| crystal | space group | system | functional | density of states within about 0.4 eV of the Fermi level [states/eV per atom] |
|---|---|---|---|---|
| Ba2Cu4SnSb3 | P-4m2, No. 115 | neutral Ba vacancy, 30-atom cell | HSEsol | 0.327 |